Simulation summary

Formula & System & Method & Work function φ [eV] \\
\hline
ThAu2In & (110) film, about 12 Å thick, with Pd for the outermost Au & HSEsol & 3.36 \\